First-principles data

According to ωB97X-D3(BJ), the transition state of the gas-phase oxidative addition Ru(PhEt) + H2O → RuH(PhEt)(OH) (singlet path; PhEt: ethylbenzene) has a length of the O-H bond being cleaved of 1.24 Å, an O-H Mayer bond order (breaking bond) of 0.46, a length of the developing ruthenium–oxygen bond of 2.10 Å, a Mayer bond order (MBO) of the Ru–O bond being formed of 0.43, a length of the developing ruthenium–hydrogen bond of 1.67 Å and a Mayer bond order (MBO) of the Ru–H bond being formed of 0.56.
According to ωB97X-D3(BJ), gaseous HOI⁻ (doublet, anion of: hypoiodous acid) has a r(O-H) of 0.966 Å, a r(O-I) of 2.573 Å and a H–O–I angle of 87 degrees.
At the ωB97X-D3(BJ) level, the gas-phase oxidative addition IrCl(CO)3 + H2O → IrH(OH)Cl(CO)3 shows an oxygen–hydrogen distance across the broken bond in the product of 2.49 Å, a Mayer bond order of the broken O-H bond in the product of 0.02, a length of the new iridium–oxygen bond in the reaction product of 2.02 Å, a Mayer bond order of the new Ir-O bond in the product of 0.73, a length of the new iridium–hydrogen bond in the reaction product of 1.59 Å and a Mayer bond order of the new Ir-H bond in the product of 0.79.
At the ωB97X-D3(BJ) level, the gas-phase oxidative addition CoCp(CO) + CH3OH → CoH(CH3O)Cp(CO) shows an oxygen–hydrogen distance across the broken bond in the product of 2.38 Å, a Mayer bond order of the broken O-H bond in the product of 0.00, a length of the new cobalt–oxygen bond in the reaction product of 1.86 Å, a Mayer bond order of the new Co-O bond in the product of 0.85, a length of the new cobalt–hydrogen bond in the reaction product of 1.44 Å and a Mayer bond order of the new Co-H bond in the product of 0.83.
At the ωB97X-D3(BJ) level, the TS for gas-phase activation of H2O by RhCl(PF3) via oxidative addition to form RhH(OH)Cl(PF3) (on the S = 0 spin surface) shows a length of the O-H bond being cleaved of 1.51 Å, an O-H Mayer bond order (breaking bond) of 0.28, a length of the developing rhodium–oxygen bond of 2.00 Å, a Mayer bond order (MBO) of the Rh–O bond being formed of 0.66, a length of the developing rhodium–hydrogen bond of 1.54 Å and a Mayer bond order (MBO) of the Rh–H bond being formed of 0.70.
At the ωB97X-D3(BJ) level, the TS for gas-phase activation of CH3OH by RhCl(CO) via oxidative addition to form RhH(CH3O)Cl(CO) (along the triplet reaction path) shows a length of the O-H bond being cleaved of 1.49 Å, an O-H Mayer bond order (breaking bond) of 0.30, a length of the developing rhodium–oxygen bond of 2.02 Å, a Mayer bond order (MBO) of the Rh–O bond being formed of 0.51, a length of the developing rhodium–hydrogen bond of 1.60 Å and a Mayer bond order (MBO) of the Rh–H bond being formed of 0.62.
At the ωB97X-D3(BJ) level, the reactant complex of the gas-phase oxidative addition Ir(acac)(CO) + CH3OH → IrH(CH3O)(acac)(CO) (singlet; acac: acetylacetonate) shows a r_O–H (bond cleaved in the reaction) of 0.97 Å, an O-H MBO (bond broken on reaction) of 0.93, a r(Ir–O) for the bond made in the reaction of 2.11 Å, an Ir–O Mayer BO (bond made in the reaction) of 0.40, a r(Ir–H) for the bond made in the reaction of 2.48 Å and an Ir–H Mayer BO (bond made in the reaction) of 0.00.
At the ωB97X-D3(BJ) level, the TS for gas-phase activation of CH3OH by Ru(CO)3 via oxidative addition to form RuH(CH3O)(CO)3 (on the S = 0 spin surface) shows a length of the O-H bond being cleaved of 1.41 Å, an O-H Mayer bond order (breaking bond) of 0.33, a length of the developing ruthenium–oxygen bond of 2.07 Å, a Mayer bond order (MBO) of the Ru–O bond being formed of 0.44, a length of the developing ruthenium–hydrogen bond of 1.62 Å and a Mayer bond order (MBO) of the Ru–H bond being formed of 0.63.